crystal  space group  theory  result
Zr<sub>2</sub>RhGa<sub>2</sub>  P4/mbm  r2SCAN  mean Bader atomic volume of zirconium 15.0 Å^3; mean Bader atomic volume of rhodium 22.7 Å^3; mean Bader atomic volume of gallium 17.7 Å^3
CaYIrAg  P4mm  r2SCAN  mean Bader atomic volume of calcium 13.8 Å^3; mean Bader atomic volume of yttrium 15.1 Å^3; mean Bader atomic volume of iridium 29.9 Å^3; mean Bader atomic volume of silver 29.9 Å^3
RhSi  Pnma  r2SCAN  mean Bader atomic volume of rhodium 16.5 Å^3; mean Bader atomic volume of silicon 10.8 Å^3
KPdCl<sub>3</sub>  C2/m  r2SCAN+rVV10  mean Bader atomic volume of potassium 21.2 Å^3; mean Bader atomic volume of palladium 22.9 Å^3; mean Bader atomic volume of chlorine 31.5 Å^3
Ta<sub>2</sub>NiIr  P4/mmm  r2SCAN  mean Bader atomic volume of tantalum 13.6 Å^3; mean Bader atomic volume of nickel 12.8 Å^3; mean Bader atomic volume of iridium 19.9 Å^3
V<sub>13</sub>Mo<sub>3</sub>  Amm2  r2SCAN  mean Bader atomic volume of vanadium 12.5 Å^3; mean Bader atomic volume of molybdenum 19.1 Å^3
Ca<sub>3</sub>Ni<sub>4</sub>Si<sub>2</sub>  C2/m  r2SCAN  mean Bader atomic volume of calcium 14.2 Å^3; mean Bader atomic volume of nickel 18.7 Å^3; mean Bader atomic volume of silicon 20.8 Å^3
LaVO<sub>4</sub>  P4/nbm  r2SCAN  mean Bader atomic volume of lanthanum 18.1 Å^3; mean Bader atomic volume of vanadium 7.0 Å^3; mean Bader atomic volume of oxygen 13.8 Å^3
CrNiRuRh  Pmmm  r2SCAN  mean Bader atomic volume of chromium 9.8 Å^3; mean Bader atomic volume of nickel 11.3 Å^3; mean Bader atomic volume of ruthenium 15.1 Å^3; mean Bader atomic volume of rhodium 15.4 Å^3
Rb<sub>3</sub>Tl<sub>3</sub>CrBr<sub>8</sub>  C2/m  r2SCAN+U+rVV10  mean Bader atomic volume of rubidium 28.6 Å^3; mean Bader atomic volume of thallium 33.6 Å^3; mean Bader atomic volume of chromium 13.3 Å^3; mean Bader atomic volume of bromine 40.5 Å^3
V3Ir2Pt3  Immm  r2SCAN  mean Bader atomic volume of vanadium 9.4 Å^3; mean Bader atomic volume of iridium 16.0 Å^3; mean Bader atomic volume of platinum 18.1 Å^3
SrLaPt<sub>2</sub>Zn<sub>2</sub>  P-3m1  r2SCAN  mean Bader atomic volume of strontium 19.5 Å^3; mean Bader atomic volume of lanthanum 21.1 Å^3; mean Bader atomic volume of platinum 30.6 Å^3; mean Bader atomic volume of zinc 18.2 Å^3
CaMn(SO<sub>4</sub>)<sub>2</sub>  P-3m1  r2SCAN+U  mean Bader atomic volume of calcium 12.3 Å^3; mean Bader atomic volume of manganese 10.4 Å^3; mean Bader atomic volume of sulfur 3.3 Å^3; mean Bader atomic volume of oxygen 15.3 Å^3
L11 CoPt  R-3m  r2SCAN  mean Bader atomic volume of cobalt 10.7 Å^3; mean Bader atomic volume of platinum 16.0 Å^3
Sc<sub>2</sub>O<sub>2</sub>Se  Fddd  r2SCAN  mean Bader atomic volume of scandium 9.3 Å^3; mean Bader atomic volume of oxygen 12.6 Å^3; mean Bader atomic volume of selenium 28.8 Å^3
AuZnIn<sub>4</sub>  P4/mmm  r2SCAN  mean Bader atomic volume of gold 26.3 Å^3; mean Bader atomic volume of zinc 18.7 Å^3; mean Bader atomic volume of indium 24.0 Å^3
CsK<sub>2</sub>MnBr<sub>5</sub>  I4/mcm  r2SCAN+U+rVV10  mean Bader atomic volume of cesium 37.6 Å^3; mean Bader atomic volume of potassium 21.6 Å^3; mean Bader atomic volume of manganese 14.8 Å^3; mean Bader atomic volume of bromine 41.2 Å^3
VAgZn<sub>2</sub>  P4/mmm  r2SCAN  mean Bader atomic volume of vanadium 12.7 Å^3; mean Bader atomic volume of silver 17.0 Å^3; mean Bader atomic volume of zinc 14.8 Å^3
ScTi4Te8  R-3m  r2SCAN+rVV10  mean Bader atomic volume of scandium 11.6 Å^3; mean Bader atomic volume of titanium 11.5 Å^3; mean Bader atomic volume of tellurium 37.2 Å^3
Ni3CrSe4  P-43m  r2SCAN  mean Bader atomic volume of nickel 13.5 Å^3; mean Bader atomic volume of chromium 10.4 Å^3; mean Bader atomic volume of selenium 26.4 Å^3
K<sub>2</sub>Be<sub>2</sub>SnF<sub>8</sub>  R-3m  r2SCAN  mean Bader atomic volume of potassium 17.1 Å^3; mean Bader atomic volume of beryllium 1.3 Å^3; mean Bader atomic volume of tin 19.1 Å^3; mean Bader atomic volume of fluorine 14.3 Å^3
ordered Cs<sub>1.5</sub>Li<sub>0.5</sub>ThSe<sub>3</sub>  C2/m  r2SCAN+rVV10  mean Bader atomic volume of cesium 38.0 Å^3; mean Bader atomic volume of lithium 4.7 Å^3; mean Bader atomic volume of thorium 22.2 Å^3; mean Bader atomic volume of selenium 40.3 Å^3
Ce<sub>4</sub>PuS<sub>10</sub>  I4/m  r2SCAN  mean Bader atomic volume of cerium 18.2 Å^3; mean Bader atomic volume of plutonium 18.4 Å^3; mean Bader atomic volume of sulfur 25.9 Å^3
Tl<sub>2</sub>(SH)Cl  P2<sub>1</sub>/m  r2SCAN+rVV10  mean Bader atomic volume of thallium 29.4 Å^3; mean Bader atomic volume of hydrogen 6.0 Å^3; mean Bader atomic volume of sulfur 27.9 Å^3; mean Bader atomic volume of chlorine 30.9 Å^3
RbNaZnS<sub>2</sub>  C2/c  r2SCAN+rVV10  mean Bader atomic volume of rubidium 29.7 Å^3; mean Bader atomic volume of sodium 9.4 Å^3; mean Bader atomic volume of zinc 13.8 Å^3; mean Bader atomic volume of sulfur 35.8 Å^3
YAgGa  P-62m  r2SCAN  mean Bader atomic volume of yttrium 16.5 Å^3; mean Bader atomic volume of silver 23.3 Å^3; mean Bader atomic volume of gallium 22.8 Å^3
AgZn<sub>6</sub>Ga<sub>8</sub>  R-3  r2SCAN  mean Bader atomic volume of silver 19.4 Å^3; mean Bader atomic volume of zinc 15.4 Å^3; mean Bader atomic volume of gallium 17.9 Å^3
WMo2Se2S4  P-6m2  r2SCAN+rVV10  mean Bader atomic volume of tungsten 13.8 Å^3; mean Bader atomic volume of molybdenum 12.6 Å^3; mean Bader atomic volume of selenium 22.8 Å^3; mean Bader atomic volume of sulfur 22.7 Å^3
Sc3IrC4  Immm  r2SCAN  mean Bader atomic volume of scandium 9.5 Å^3; mean Bader atomic volume of iridium 17.3 Å^3; mean Bader atomic volume of carbon 11.8 Å^3
Mn<sub>2</sub>RuSe<sub>4</sub>  C2/m  r2SCAN  mean Bader atomic volume of manganese 11.4 Å^3; mean Bader atomic volume of ruthenium 15.4 Å^3; mean Bader atomic volume of selenium 24.3 Å^3
Ba<sub>3</sub>Co<sub>4</sub>Si<sub>16</sub>  I4/mmm  r2SCAN  mean Bader atomic volume of barium 22.6 Å^3; mean Bader atomic volume of cobalt 14.6 Å^3; mean Bader atomic volume of silicon 16.8 Å^3
Zr<sub>4</sub>GaSb  P4/mcc  r2SCAN  mean Bader atomic volume of zirconium 19.8 Å^3; mean Bader atomic volume of gallium 22.9 Å^3; mean Bader atomic volume of antimony 27.2 Å^3